Computed values

| Compound | Space group | System | Method | Remark | Specific surface energy [J/m2] |
|---|---|---|---|---|---|
| Au3Ge2 | P-1 | (010) surface, 15.8 Å film | HSE06 | doubtful: it includes the strain energy of another functional's geometry | 0.55 |
| WZn2O4(0 0 1) slab | C2/c | slab thickness = 8.7 Å | PBEsol | doubtful: the cells may differ in a second way, such as a distortion that only some of them made, so their differences needn't come from the stated change | 0.82 |
| Al6Zn2Ni(10-10) slab | P-62m | slab thickness = 6.0 Å | r²SCAN+rVV10 | - | 1.12 |
| Fe2MnGe(1 1 0) slab | F-43m | slab thickness = 7.9 Å | LDA | doubtful: it includes the strain energy of another functional's geometry | 2.55 |
| TaMoTiC3(0 1 0) slab | C2/m | slab thickness = 13.9 Å | r2SCAN | - | 3.47 |
| Ir3Cr(1 1 1) slab | Pm-3m | slab thickness = 4.4 Å | MACE-MPA-0 (machine-learned potential) | - | 2.43 |
| Al3Ni2CoRu2(11-20) slab | R3m | slab thickness = 6.1 Å | r2SCAN | - | 2.15 |
| Ag2CaSrAs2(11-20) slab | P-3m1 | slab thickness = 8.9 Å | HISS | doubtful: it includes the strain energy of another functional's geometry | 0.77 |
| MoW2Nb3(1 1 0) slab | P4mm | slab thickness = 4.5 Å | PBEsol | - | 2.92 |
| AlIn3As4(11-20) slab | P3m1 | slab thickness = 10.5 Å | PET-OMAD-S (machine-learned potential) | - | 0.50 |
| Al2Cu2Ca(1 0 0) slab | P4/nmm | slab thickness = 6.2 Å | r2SCAN | - | 1.19 |
| PtNa2S2(0 1 0) slab | Immm | slab thickness = 13.2 Å | HSE06 | doubtful: it includes the strain energy of another functional's geometry | 0.39 |
| WGeAs(0 1 0) slab | C2/m | slab thickness = 4.9 Å | PBEsol | - | 1.82 |
| VNbHf2N4(0 1 0) slab | Cm | slab thickness = 4.7 Å | SevenNet-l3i5 (machine-learned potential) | - | 2.40 |
| Ag2MgGeS4(1 0 0) slab | I-4 | slab thickness = 5.6 Å | PET-OMat-S (machine-learned potential) | - | 0.34 |
| CoNi2 | Immm | (001) surface, 3.7 Å film | HSE06 | doubtful: it includes the strain energy of another functional's geometry | 1.82 |
| Ni2AgSn | Ama2 | (100) surface, 8.8 Å film | rMS-RPBEl | doubtful: it includes the strain energy of another functional's geometry | 0.93 |
| CaTiIr2Ge | I-4m2 | (100) surface, 8.1 Å film | r²SCAN+D3(BJ)+SOC | - | 1.80 |
| PdPtCa2(1 1 0) slab | Fm-3m | slab thickness = 9.7 Å | r²SCAN+SOC | - | 0.87 |
| SnAg3(1 0 0) slab | I4/mmm | slab thickness = 4.2 Å | LDA | doubtful: it includes the strain energy of another functional's geometry | 1.01 |
| HgCd2S2Te(1 0 0) slab | Imm2 | slab thickness = 12.9 Å | HSE06 | - | 0.24 |
| AuBa2(1 0 0) slab | I4/mcm | slab thickness = 15.7 Å | PET-MAD-S 1.6 (machine-learned potential) | - | 0.39 |
| In2Ba3Ge2(0 1 0) slab | Immm | slab thickness = 10.1 Å | HSE06 | doubtful: it includes the strain energy of another functional's geometry | 0.65 |
| Pb3SnSSe3 | Cm | (010) surface, 6.4 Å film | HSE06 | - | 0.38 |